Simulation summary

Formula & System & Theory & Remark & Result \\
\hline
Ar + Pb system (two neutral atoms in free space) & lowest-lying state found, central collision (b = 0), energy in the centre-of-mass frame & scalar-relativistic Hartree-Fock & not checked against measurements & classical turning point at 300 eV 0.884 Å; classical turning point at 1000 eV 0.635 Å; classical turning point at 3000 eV 0.4431 Å \\
Mg + Rh system (two neutral atoms in free space) & lowest-lying state found, central collision (b = 0), energy in the centre-of-mass frame & scalar-relativistic Hartree-Fock & not checked against measurements & classical turning point at 1000 eV 0.507 Å; classical turning point at 3000 eV 0.3377 Å \\
Mg + Ar system (two neutral atoms in free space) & lowest-lying state found, central collision (b = 0), energy in the centre-of-mass frame & scalar-relativistic PBE0 & not checked against measurements & classical turning point at 1000 eV 0.4091 Å; classical turning point at 3000 eV 0.2467 Å \\
an isolated pair of neutral Ni and Sn atoms & lowest electronic state found, head-on collision, by centre-of-mass energy & scalar-relativistic Hartree-Fock & not checked against measurements & classical turning point at 1 eV 2.170 Å; classical turning point at 3 eV 1.968 Å; classical turning point at 10 eV 1.657 Å; classical turning point at 30 eV 1.389 Å; classical turning point at 100 eV 1.108 Å; classical turning point at 300 eV 0.863 Å \\
Li + Sr system (two neutral atoms in free space) & lowest-lying state found, central collision (b = 0), energy in the centre-of-mass frame & scalar-relativistic MP2 & not checked against measurements & classical turning point at 3000 eV 0.1744 Å \\
an isolated pair of neutral Sr and Tl atoms & lowest electronic state found, head-on collision, by centre-of-mass energy & scalar-relativistic PBE0 & not checked against measurements; lacks spin-orbit coupling, which matters here & classical turning point at 1 eV 2.487 Å; classical turning point at 3 eV 2.234 Å; classical turning point at 10 eV 1.900 Å; classical turning point at 30 eV 1.578 Å; classical turning point at 100 eV 1.245 Å \\
He + Cr system (two neutral atoms in free space) & lowest-lying state found, central collision (b = 0), energy in the centre-of-mass frame & scalar-relativistic ωB97M-V & not checked against measurements & classical turning point at 1000 eV 0.2157 Å; classical turning point at 3000 eV 0.1133 Å \\
an isolated pair of neutral Al and Ag atoms & lowest electronic state found, head-on collision, by centre-of-mass energy & scalar-relativistic PBE0 & not checked against measurements & classical turning point at 1000 eV 0.525 Å; classical turning point at 3000 eV 0.3544 Å \\
Na + I system (two neutral atoms in free space) & lowest-lying state found, central collision (b = 0), energy in the centre-of-mass frame & scalar-relativistic PBE0 & not checked against measurements & classical turning point at 1000 eV 0.520 Å; classical turning point at 3000 eV 0.3478 Å \\
B + Sc system (two neutral atoms in free space) & lowest-lying state found, central collision (b = 0), energy in the centre-of-mass frame & scalar-relativistic MP2 & not checked against measurements & classical turning point at 1000 eV 0.3044 Å; classical turning point at 3000 eV 0.1793 Å \\
H + Cl system (two neutral atoms in free space) & lowest-lying state found, central collision (b = 0), energy in the centre-of-mass frame & scalar-relativistic CCSD(T) & not checked against measurements & classical turning point at 1 eV 0.883 Å; classical turning point at 3 eV 0.842 Å; classical turning point at 10 eV 0.745 Å; classical turning point at 30 eV 0.605 Å; classical turning point at 100 eV 0.4148 Å; classical turning point at 300 eV 0.2433 Å \\
Li + Ba system (two neutral atoms in free space) & lowest-lying state found, central collision (b = 0), energy in the centre-of-mass frame & scalar-relativistic CCSD(T) & not checked against measurements; less sure, as one determinant describes the pair poorly & classical turning point at 300 eV 0.560 Å \\
an isolated pair of neutral P and Co atoms & lowest electronic state found, head-on collision, by centre-of-mass energy & scalar-relativistic LDA & not checked against measurements & classical turning point at 1 eV 1.452 Å; classical turning point at 3 eV 1.398 Å; classical turning point at 10 eV 1.274 Å; classical turning point at 30 eV 1.094 Å; classical turning point at 100 eV 0.870 Å; classical turning point at 300 eV 0.677 Å \\
N + Y system (two neutral atoms in free space) & lowest-lying state found, central collision (b = 0), energy in the centre-of-mass frame & scalar-relativistic CCSD(T) & not checked against measurements & classical turning point at 1000 eV 0.4137 Å; classical turning point at 3000 eV 0.266 Å \\
Sc + Fe system (two neutral atoms in free space) & lowest-lying state found, central collision (b = 0), energy in the centre-of-mass frame & scalar-relativistic ωB97M-V & not checked against measurements & classical turning point at 1000 eV 0.504 Å; classical turning point at 3000 eV 0.337 Å \\
Na + Si system (two neutral atoms in free space) & lowest-lying state found, central collision (b = 0), energy in the centre-of-mass frame & scalar-relativistic PBE0 & not checked against measurements & classical turning point at 1000 eV 0.3533 Å; classical turning point at 3000 eV 0.2172 Å \\
an isolated pair of neutral C and Pb atoms & lowest electronic state found, head-on collision, by centre-of-mass energy & scalar-relativistic ωB97M-V & not checked against measurements & classical turning point at 300 eV 0.676 Å; classical turning point at 1000 eV 0.4647 Å; classical turning point at 3000 eV 0.3073 Å \\
Cu + Tc system (two neutral atoms in free space) & lowest-lying state found, central collision (b = 0), energy in the centre-of-mass frame & scalar-relativistic PBE0 & not checked against measurements & classical turning point at 1000 eV 0.606 Å; classical turning point at 3000 eV 0.4308 Å \\
an isolated pair of neutral Cr and Lu atoms & lowest electronic state found, head-on collision, by centre-of-mass energy & scalar-relativistic LDA & not checked against measurements & classical turning point at 1 eV 1.696 Å; classical turning point at 3 eV 1.609 Å; classical turning point at 10 eV 1.450 Å; classical turning point at 30 eV 1.260 Å; classical turning point at 100 eV 1.030 Å; classical turning point at 300 eV 0.827 Å \\
I + Lu system (two neutral atoms in free space) & lowest-lying state found, central collision (b = 0), energy in the centre-of-mass frame & scalar-relativistic MP2 & not checked against measurements & classical turning point at 1 eV 2.050 Å; classical turning point at 3 eV 1.976 Å; classical turning point at 10 eV 1.810 Å; classical turning point at 30 eV 1.577 Å; classical turning point at 100 eV 1.265 Å; classical turning point at 300 eV 0.995 Å \\
Xe + Ir system (two neutral atoms in free space) & lowest-lying state found, central collision (b = 0), energy in the centre-of-mass frame & scalar-relativistic CCSD(T) & not checked against measurements; lacks spin-orbit coupling, which matters here & classical turning point at 1 eV 2.208 Å; classical turning point at 3 eV 2.031 Å; classical turning point at 10 eV 1.804 Å; classical turning point at 30 eV 1.558 Å; classical turning point at 100 eV 1.280 Å \\
an isolated pair of neutral K and La atoms & lowest electronic state found, head-on collision, by centre-of-mass energy & scalar-relativistic CCSD(T) & not checked against measurements & classical turning point at 1000 eV 0.605 Å \\
an isolated pair of neutral Zn and Hg atoms & lowest electronic state found, head-on collision, by centre-of-mass energy & scalar-relativistic CCSD(T) & not checked against measurements & classical turning point at 1 eV 2.275 Å; classical turning point at 3 eV 1.995 Å; classical turning point at 10 eV 1.698 Å; classical turning point at 30 eV 1.436 Å; classical turning point at 100 eV 1.158 Å; classical turning point at 300 eV 0.910 Å \\
an isolated pair of neutral Ar atoms & lowest electronic state found, head-on collision, by centre-of-mass energy & scalar-relativistic MP2 & the same calculation in r2SCAN missed its lab check on noble gases' repulsion below 80 eV & classical turning point at 1 eV 2.420 Å; classical turning point at 3 eV 2.115 Å; classical turning point at 10 eV 1.749 Å; classical turning point at 30 eV 1.371 Å; classical turning point at 300 eV 0.718 Å; classical turning point at 1000 eV 0.4556 Å \\
an isolated pair of neutral Mn and In atoms & lowest electronic state found, head-on collision, by centre-of-mass energy & scalar-relativistic CCSD(T) & not checked against measurements & classical turning point at 1 eV 2.217 Å; classical turning point at 3 eV 1.990 Å; classical turning point at 10 eV 1.679 Å; classical turning point at 100 eV 1.105 Å; classical turning point at 300 eV 0.841 Å; classical turning point at 1000 eV 0.610 Å \\
Al + Sr system (two neutral atoms in free space) & lowest-lying state found, central collision (b = 0), energy in the centre-of-mass frame & scalar-relativistic CCSD(T) & not checked against measurements & classical turning point at 1000 eV 0.505 Å; classical turning point at 3000 eV 0.3295 Å \\
Ar + Zr system (two neutral atoms in free space) & lowest-lying state found, central collision (b = 0), energy in the centre-of-mass frame & scalar-relativistic Hartree-Fock & not checked against measurements & classical turning point at 1 eV 2.428 Å; classical turning point at 3 eV 2.103 Å; classical turning point at 10 eV 1.751 Å; classical turning point at 30 eV 1.425 Å; classical turning point at 100 eV 1.083 Å; classical turning point at 300 eV 0.813 Å \\
an isolated pair of neutral V and Cu atoms & lowest electronic state found, head-on collision, by centre-of-mass energy & scalar-relativistic CCSD(T) & not checked against measurements & classical turning point at 1 eV 1.779 Å; classical turning point at 3 eV 1.642 Å; classical turning point at 10 eV 1.410 Å; classical turning point at 100 eV 0.935 Å; classical turning point at 300 eV 0.715 Å; classical turning point at 1000 eV 0.518 Å \\
C + Y system (two neutral atoms in free space) & lowest-lying state found, central collision (b = 0), energy in the centre-of-mass frame & scalar-relativistic r2SCAN & not checked against measurements & classical turning point at 1 eV 1.418 Å; classical turning point at 3 eV 1.354 Å; classical turning point at 10 eV 1.217 Å; classical turning point at 30 eV 1.040 Å; classical turning point at 100 eV 0.817 Å; classical turning point at 300 eV 0.603 Å \\
B + W system (two neutral atoms in free space) & lowest-lying state found, central collision (b = 0), energy in the centre-of-mass frame & scalar-relativistic Hartree-Fock & not checked against measurements & classical turning point at 1000 eV 0.4159 Å; classical turning point at 3000 eV 0.271 Å \\
Si + Pd system (two neutral atoms in free space) & lowest-lying state found, central collision (b = 0), energy in the centre-of-mass frame & scalar-relativistic r2SCAN & not checked against measurements & classical turning point at 1 eV 1.618 Å; classical turning point at 3 eV 1.554 Å; classical turning point at 10 eV 1.417 Å; classical turning point at 30 eV 1.229 Å; classical turning point at 100 eV 0.995 Å; classical turning point at 300 eV 0.770 Å \\
Be + Ni system (two neutral atoms in free space) & lowest-lying state found, central collision (b = 0), energy in the centre-of-mass frame & scalar-relativistic CCSD(T) & not checked against measurements & classical turning point at 1000 eV 0.2915 Å; classical turning point at 3000 eV 0.177 Å \\